Simulation summary

NbMnPt₄Al₂ in P4/mmm by PBEsol (remark: not the ground state; doubtful: the average over energy may be far from the value at the Fermi level itself, and can even change the other way) -> N(E) within ~0.4 eV of E_F 0.761 states/eV per atom